DFT results

## neutral Pd atom interacting with a neutral W atom in vacuum, lowest electronic state found, spin-unrestricted
scalar-relativistic MP2 results
remark: unlike r2SCAN's
excess of α over β electrons at an interatomic distance of 1.6 Å: 2

## Si dangling bond (Ge, O, Si back bonds) near the interface in HfO2/SiO2/Si0.75Ge0.25(001) strained to match Si, 0.6 Å into the Si0.75Ge0.25 from interface 1, the upper (001) face of Si0.75Ge0.25 against SiO2, total charge 0, reaction: Si-H + HF → Si-F + H2
r²SCAN + harmonic transition-state theory results
remark: one path at one site in one model; only H's modes are counted; no tunnelling; not checked against measurements
hydrogen-to-deuterium isotope effect on the forward reaction rate at 125 °C: 2.1
hydrogen-to-deuterium isotope effect on the forward reaction rate at 400 °C: 1.7
deuterium kinetic isotope effect (kH/kD) for the backward reaction at 125 °C: 1.2
deuterium kinetic isotope effect (kH/kD) for the backward reaction at 400 °C: 1.5

## clean Cu(100) surface, etch step CH3Cl(g) → CH3 (on 2 Cu) + Cl (on 4 Cu) (CH3Cl breaking its C-Cl bond), 1.01 nm² cell
transition-state theory on r²SCAN+rVV10 results
remark: not checked against measurements
log10 r (r in s⁻¹ per free site) from the gas phase at 1 Torr, 25 °C: 2.3
log10 r (r in s⁻¹ per free site) from the gas phase at 1 Torr, 250 °C: 2.9
log10 r (r in s⁻¹ per free site) from the gas phase at 1 Torr, 600 °C: 3.5
base-10 logarithm of the forward rate constant in s⁻¹ at 25 °C, with the adsorbed state as the initial state: 4.3
base-10 logarithm of the forward rate constant in s⁻¹ at 250 °C, with the adsorbed state as the initial state: 8.3
base-10 logarithm of the forward rate constant in s⁻¹ at 600 °C, with the adsorbed state as the initial state: 10.5

## amorphous 1:1:4 indium-gallium-zinc oxide, Zn atom (bonded to 4 O at 1.90 to 2.04 Å) (the higher in coupling of 2 such), defect-free, quenched sample 1
r²SCAN with semicore states results
remark: such values missed their lab check; a learned potential made the glass
⁶⁷Zn quadrupole coupling C_Q (eQV_zz/h): 19.3 MHz

## CH3C(CH)(CH3)NH2* + O* → CH3C(C)(CH3)NH2* + OH* on Ru(0001)
rev-vdW-DF2 results
dTS(C-H), breaking bond: 1.45 angstrom
H-O bond length in the transition state (forming bond): 1.30 angstrom
imaginary frequency of the transition state (magnitude, rigid slab): 1494 cm-1
net charge on the adsorbate at the saddle point (Bader partitioning): -0.98 e
ZPE difference between transition state and initial state: -0.13 eV

## α-aluminum oxide in R-3c, no. 167, O vacancy (V_O), charge +1, spin 1/2, about C2 symmetry, nucleus: O with 4 Al at 1.87 to 1.96 Å, 3.25 Å from the atom with the most spin, mean of 2 alike
HSE06 results
principal component of A(¹⁷O) with the smallest absolute value: -19.4 MHz
¹⁷O A-tensor eigenvalue of intermediate magnitude: -19.5 MHz
principal component of A(¹⁷O) with the largest absolute value: -33.3 MHz
core contribution to the ¹⁷O Fermi contact term: 3.21 MHz

## amorphous InGaZnO4, Zn atom (with a share of the trapped electrons; neighbours O at 1.96, 1.97 and 1.97 Å; nearest metal In at 2.73 Å; 2.45 Å from the defect) at interstitial H (charge -1; as a hydroxyl; nearest metals Zn at 2.4 Å, Zn at 2.6 Å, In at 2.8 Å, In at 2.8 Å and In at 2.9 Å)
LAK on r²SCAN geometries results
remark: such values missed their lab check; a learned potential made the glass; it may ionize in a larger cell; metals trap two of the electrons, and in HSE06 such forms are almost never as stable as charge +1
⁶⁷Zn quadrupole coupling C_Q (eQV_zz/h): -13.1 MHz
EFG asymmetry parameter η: 0.50

## gaseous Rh(acac)(cod), acac: acetylacetonato, cod: 1,5-cyclooctadiene
PBE0-D3(BJ) results
dipole moment of the molecule, μ: 0.66 D
highest occupied molecular orbital (HOMO) energy: -5.79 eV
computed HOMO–LUMO gap: 4.77 eV
ZPE: 779.6 kJ/mol
S°(298 K): 527 J/(mol K)
calculated harmonic wavenumber of the strongest IR absorption band: 1645 cm-1

## clean Mo(110) surface, reaction [C5H7O2]* + Mo(CO)6 → [C5H7O2]Mo(CO)5* + CO at a full inhibitor layer of acetylacetone (enol) (bound by Hacac → C5H7O2* + ½ H2; 3.3 per nm²), 1.54 nm² cell
optB88-vdW//r²SCAN+rVV10 results
remark: not checked against measurements
ΔE, separated reactants → adsorbed products: 0.93 eV
ΔEr for non-interacting reactants going to non-interacting products: 0.96 eV

## monoclinic (P21/c) ZrO2 with S on 6.25% of the anion sites, stress-free, Zr32O60S4 cell
LDA results
remark: not checked against measurements
shortest pseudocubic lattice parameter: 5.133 angstrom
bpc (apc ≤ bpc ≤ cpc): 5.176 angstrom
length of the longest pseudocubic cell edge: 5.270 angstrom

## CNH2 adsorbed on Si-terminated hexagonal MoSi2(10-11)
RPBE//rev-vdW-DF2 results
remark: the same calculation in rev-vdW-DF2 missed its lab check
ΔE_form with CH4, NH3 and H2 gases as the energy reference: 2.01 eV

## amorphous oxide of Ga and Zn in the atomic ratio 5:1, Ga atom (neighbours O at 1.81, 1.86, 1.88 and 1.93 Å; nearest metal Zn at 2.93 Å; 4.47 Å from the defect) at an O vacancy (charge +1; the missing O was bonded to 3 Ga; nearest metals Ga at 1.9 Å, Ga at 2.1 Å, Ga at 2.2 Å, Zn at 2.9 Å and Ga at 3.0 Å)
LAK on r²SCAN geometries results
remark: a learned potential made the glass; it may ionize in a larger cell; this form is never the stable one in HSE06
spin-up minus spin-down s-electron count in the atomic PAW sphere: 0.008 electrons
atomic p spin population (PAW sphere): 0.005 electrons
spin-up minus spin-down d occupation in the atom's PAW sphere: 0.001 electrons

## monoclinic hafnia, substitutional P impurity at the O site (P_O), charge 0, spin 1/2, on the O site with 3 Hf at a mean 2.08 Å, about C1 symmetry, nucleus: O with 3 Hf at 2.06 to 2.17 Å, 2.59 Å from the atom with the most spin
r²SCAN on HSE06 geometries results
remark: this charge is never the stable one; the sign means little, as η is near 1
quadrupolar coupling constant χ of oxygen-17: 1.12 MHz

## 4H-silicon carbide in P6_3mc, no. 186, pair made of a Si vacancy and a substitutional O impurity at the C site (V_Si–O_C), 4H polytype, charge 0, spin 1, on the hexagonal site of C and the quasi-cubic site of Si, about Cs symmetry, nucleus: Si with 4 C at 1.82 to 1.90 Å, 1.82 Å from the atom with the most spin, mean of 2 alike, the higher in isotropic coupling's size of 2 such
HSE06 results
remark: the isotropic part lacks core polarization
weakest principal silicon-29 hyperfine coupling: 14.3 MHz
²⁹Si hyperfine parameter A2 (principal values ordered by magnitude): 14.4 MHz
largest-magnitude principal value of the ²⁹Si hyperfine tensor: 14.7 MHz

## an isolated pair of neutral Si and Nb atoms, lowest electronic state found, relative to the separate atoms
scalar-relativistic CCSD(T) results
remark: not checked against measurements
V(r = 1.2 Å): 43.28 eV
V(r = 1.3 Å): 27.16 eV
V(r = 1.4 Å): 16.78 eV
V(r = 1.5 Å): 10.33 eV
V(r = 1.6 Å): 5.298 eV
V(r = 1.8 Å): 0.007 eV

## Al2 Cu1 Mg1 in Cmcm, no. 63
r²SCAN results
remark: not checked against measurements
(ρ₀λ)_a, constant mean free path: 11.3 ×10⁻¹⁶ Ω m²
resistivity–mean free path product for transport along b, constant-λ approximation: 16.1 ×10⁻¹⁶ Ω m²
c-axis ρ₀λ figure of merit in the constant-mean-free-path approximation: 10.3 ×10⁻¹⁶ Ω m²
direction-averaged ρ₀λ product (constant mean free path approximation): 12.1 ×10⁻¹⁶ Ω m²

## β-gallium(III) oxide in C2/m, no. 12, substitutional Cu impurity at the Ga site (Cu_Ga), on the 4i site with 6 O neighbours at a mean 2.00 Å
r²SCAN with HSE06 band edges results
remark: less sure for a partly filled d or f shell; the host's gap may be too narrow; this method missed its lab check
(0/−) defect level above the top of the valence band: 2.65 eV
(0/−) defect level below the bottom of the conduction band: 1.54 eV

## aqueous complexation reaction [Ru(H2O)6]³⁺ + C5HF6O2⁻ = [Ru(C5HF6O2)(H2O)4]²⁺ + 2 H2O, ligand, in any protonation state: hexafluoroacetylacetonate
PBE0-D3(BJ)/SMD//B3LYP-D4 with no outer waters results
remark: the same calculation in ωB97M-V/SMD missed its lab check; the method's mean absolute error on like measurements is 8.8 log units
log₁₀ K_bind (25 °C): 16.4

## gaseous GaEt3(py), py: pyridine
PBE0-D3(BJ) results
r(Ga-C) between the central atom and the ligand: 1.992 angstrom
r(Ga-N) between the central atom and the ligand: 2.154 angstrom
intrinsic atomic orbital (IAO) charge of the central Ga atom: 0.76 e
Q_Bader of the central Ga: 1.35 e

## Ag in Fm-3m, jump of one solute Cu atom into a neighboring Ag vacancy, 2.9 Å jump with fractional vector 0, 0.5, 0.5
PBEsol results
remark: not checked against measurements
saddle-point energy relative to the initial state: 0.66 eV

## second transition state in the aqueous cleavage of the Si-F bond of Si(SiH3)3-F (a cluster model of silicon after a halogen's etch) by OH⁻, 6 further explicit waters, etchant at 1 mol/L, associative path; at this point: Si-F breaks
ωB97M-V/SMD//B3LYP-D4 results
Si(central)–F(leaving) Wiberg index: 0.18
IAO atomic charge at the Si centre: 0.64 e
net atomic charge of the leaving F from IAO population analysis: -0.66 e

## diamond cubic Si in Fd-3m, Nb on Si's site, charge +1, Nb relaxed off the site, no free-carrier scattering
HSE06 (partly with r²SCAN force constants) + T-matrix and Boltzmann transport results
remark: the same calculation in r2SCAN missed its lab check on dopants that give free carriers; from a small supercell, whose images affect the defect strongly
threshold defect concentration (10% decrease in lattice thermal conductivity κ_lat, 300 K): 2.8e+18 cm^-3
threshold defect concentration (50% decrease in lattice thermal conductivity κ_lat, 300 K): 5.2e+19 cm^-3

## Zn/Ti co-substituted wurtzite AlN with cation-site fractions of 8.33% Zn and 8.33% Ti, (0001) film at -3% biaxial strain, one quasi-random Al40Zn4Ti4N48 cell
r²SCAN+rVV10 results
remark: this method missed its lab check
ε∞ (E ⊥ c): 4.66
extraordinary component of the high-frequency dielectric tensor, E ∥ c: 5.10

## C2H2* → 2 CH* on C-precovered Rh(111) (4.0 C/nm²), 1.01 nm² cell
harmonic transition-state theory on RPBE//rev-vdW-DF2 results
remark: the barrier may be far too high, as the top wasn't joined to the reactant; any barrier to entering the layer is left out; no saddle, as the path falls straight to the products
log10(reaction probability per collision from the gas) at 300 °C, site blocking by the layer ignored: 0.0

## amorphous In-Ga-Zn oxide (In:Ga:Zn = 1:3:6), O atom (bonded to 1 Ga and 2 Zn; 3.08 Å from the defect) at an O vacancy (charge 0; the missing O was bonded to 1 Ga and 3 Zn; nearest metals Zn at 1.4 Å, Zn at 1.6 Å, Zn at 2.0 Å, Ga at 2.5 Å and Zn at 2.9 Å)
HSE06 on r²SCAN geometries results
remark: such values missed their lab check; a learned potential made the glass
¹⁷O quadrupolar coupling constant C_Q: 5.78 MHz

## HfZrO4 in Pc, Sr on Hf's site next to interstitial H, polar orthorhombic phase, Hf and Zr in alternate (001) planes, charge -1, C1 symmetry
r²SCAN results
H-O bond distance at the defect site: 0.970 angstrom
H···O distance from the defect H atom to the nearest acceptor it points toward: 1.953 angstrom
net spin magnetic moment: 0 Bohr magnetons

## single N-for-O substitution in an amorphous oxide with cation composition In:Ga:Zn = 1:4:1, at an O site originally bonded to Ga at 1.85 Å, Ga at 1.90 Å, Ga at 2.13 Å, Zn at 2.20 Å
HSE06 results
remark: a learned potential made the glass; not checked against measurements, and a related check on crystals missed; one site in one model
reaction energy ΔE for V_O (charge 0) + ½N2 → filled site (charge -1) with EF at the conduction band minimum (negative if favourable): -0.17 eV
reaction energy ΔE for V_O (charge +2) + ½N2 → filled site (charge -1) with EF at the conduction band minimum (negative if favourable): -0.35 eV

## gas-phase reaction Co(guan)2 → Co(guan) + guan, guan: N,N'-diisopropyl-2-dimethylamidoguanidinato
a collision-limit estimate on ωB97M-V//PBE0-D3(BJ) results
remark: not checked against measurements; a ground state's spin is unsure
log10 of an upper bound on the high-pressure rate constant in s⁻¹ at 200 °C: -24.2
log10 of an upper bound on the high-pressure rate constant in s⁻¹ at 300 °C: -16.1
log10 of an upper bound on the high-pressure rate constant in s⁻¹ at 400 °C: -10.5

## gaseous GeH3(OH), name: hydroxygermane
binary-encounter-Bethe (BEB) theory on Hartree-Fock orbitals with an ωB97M-V threshold results
remark: not checked against measurements
maximum total electron-impact ionization cross section: 6.05 Å²
incident electron energy at maximum ionization cross section: 74 eV

## H-terminated AlN(0001) apart from the reaction site, reaction NH2* + H* → NH* + H2(g) (elimination from an adsorbed fragment; the group's H leaves with the other site's H) at two neighbouring top atoms (Al-NH2 and Al-H), H on three top atoms in four, 1.00 nm² cell
ωB97M-V//r²SCAN+rVV10 results
remark: not checked against measurements; the surface rearranged as it relaxed
forward reaction barrier, Ea,fwd: 1.59 eV
activation energy of the reverse reaction starting from the adsorbed products: 0.96 eV

## bond scission of adsorbed CH3C(C)CH2 that gives CH3CC* and CH2* on the Al-terminated (110) surface of Al3Ta
r²SCAN+rVV10//rev-vdW-DF2 results
remark: not checked against measurements
reaction energy at infinite separation of the adsorbed species: 0.48 eV

## polar orthorhombic (Pca21) ZrO2, clamped to the polar phase's (001) plane at 0% biaxial strain, in its own lowest orientation
LDA results
remark: not checked against measurements
energy relative to the polar orthorhombic Pca2_1 film: 0.0 meV per formula unit